Simulation summary

| Compound | Symmetry | Case | Theory | Electron affinity [eV] |
|---|---|---|---|---|
| KSrRhH6 | F-43m | (110) surface, 8.1 Å film | HISS | 1.52 |